With B2GP-PLYP-D3(BJ)//ωB97X-D3(BJ), we obtain for gaseous ZnCl2(NCMe) (name: (acetonitrile)dichlorozinc) (remark: not checked against measurements) an ionisation energy (vertical) of 10.26 eV, an ionization energy (adiabatic) of 9.57 eV, an adiabatic electron affinity (AEA) with the anion as a loose complex of fragments of 0.94 eV and a VDE (anion optimizes to a loose complex of fragments) of 2.83 eV. With CCSD(T)//PBE0-D3(BJ), we obtain for the gas-phase reaction Cu(NEt2) → Cu(NHEt) + C2H4 (remark: not checked against measurements) an enthalpy of reaction at 298 K of 82.3 kJ mol⁻¹. Calculations on an Al2=O• dangling bond near the a-Al₂O₃/1L MoS₂ interface (1.2 Å into the a-Al₂O₃ from interface 1) with HSE06+D3(BJ) (remark: one site in one model; the defect moves or rebonds away from this site; its depth differs with its charge) yield a total spin magnetization in charge state +1 of 0.00 μB, a nearest-neighbour distance of the O atom (O–S), q = +1 of 1.514 angstrom and an intrinsic atomic orbital (IAO) partial charge of O in charge state +1 of -0.79 e. With PBE0-D3(BJ)//ωB97X-D3(BJ), we obtain for the gas-phase dissociative ionization e⁻ + BH2(tBu) → BH(tBu)⁺ (rearranged) + H + 2 e⁻ (remark: not checked against measurements) a thermochemical threshold at 0 K of 10.05 eV. With DFT (r2SCAN), we obtain for Mo at the Σ5 (210)[001] symmetric tilt grain boundary in fcc Ir (most stable site, one solute atom per 0.83 nm²) a closest Mo-Ir separation at the solute atom of 2.59 angstrom, a q_Bader of the Mo solute of 1.23 e and a Voronoi volume V_V of solute Mo of 14.1 Å3. Calculations on an N-Si2 dangling bond near the polar Al₀.₂₅Ga₀.₇₅N/Si₃N₄ interfaces (5.5 Å into the amorphous Si3N4 from interface 1, the metal face, (0001), of Al0.25Ga0.75N against Si3N4, total charge 0, reaction: N• + H2 → N-H + H) with hybrid DFT (HSE06) (remark: one path at one site in one model; an end point may not be fully relaxed; more than one step, with one saddle converged; not checked against measurements) yield an E_a (forward) of 0.07 eV. With PBE0-D3(BJ)//ωB97X-D3(BJ), we obtain for the gas-phase dissociative ionization e⁻ + GaMe(OH2) → Ga(OH2)⁺ + CH3 + 2 e⁻ (remark: not checked against measurements) a thermochemical threshold at 0 K of 7.76 eV. With hybrid DFT (HSE06), we obtain for near-interface regular Zn–O bond, a-Al₂O₃ on a-InGaZn₄O₇ (0.2 Å into the amorphous Al2O3 from interface 1, total charge 0, reaction: among the atoms of Zn-O + HF, a step that breaks Zn-O, O-H, O-Al, Al-O, Al-O, Al-O, Al-O and F-H and forms Ga-O, O-Al, O-Al, O-Al, Al-O, Al-F, Al-O, Al-O, Al-O, Al-F, Al-O and O-H) (remark: one path at one site in one model; an end point may not be fully relaxed; may include a change elsewhere in the stack; the path dips below its start; not checked against measurements) an energy change from the isolated neutral site and gaseous HF to the initial state of 0.53 eV. With rev-vdW-DF2, we obtain for cyclic CH(CH₂CH₃)CH₂CH₂CH₂CH₂ adsorbed on the Ni(111) surface a change in zero-point vibrational energy (ZPVE) upon adsorption of -0.07 eV, a net QTAIM charge on the adsorbate of -0.03 e, a Δφ on adsorption at 0.85 nm² per adsorbate of -0.69 eV and a maximum harmonic vibrational wavenumber of the adsorbate of 3007 cm^-1. Calculations on N_O in amorphous Ga-Zn oxide (Ga:Zn = 1:1) (at the oxygen site bound to gallium at 1.83 and 1.88 Å and to zinc at 1.99 Å before defect formation) with HISS (remark: a learned potential made the glass; not checked against measurements, and a related check on crystals missed; one site in one model) yield a V_O filling energy per ½N₂ (charge 0 vacant, -1 occupied, ε_F at the CBM, negative if energy is released) of -1.62 eV and a V_O filling energy per ½N₂ (charge +2 vacant, -1 occupied, ε_F at the CBM, negative if energy is released) of -3.58 eV. With r2SCAN+rVV10, we obtain for the etch step (*Ge)2GeF2 + H2O(g) → (*Ge)GeF2(OH) + *GeH (H2O breaking the Ge-Ge back bond; once the site has reacted with 1 HF) on germanium (100) surface in the 2×1 reconstruction with one hydrogen atom at each end of every dimer (cell area 1.28 nm²) (remark: not checked against measurements) a binding energy of the reactant to the surface (negative if bound) of -0.39 eV and a relative energy of the product (separated reactants = 0) of 0.19 eV. With scalar-relativistic LDA, we obtain for the isolated neutral Pd–Sb diatomic system (spin-polarized (unrestricted), lowest state found) (remark: unlike r2SCAN's) a number of spin-up minus spin-down electrons with the atoms 2.4 Å apart of 1.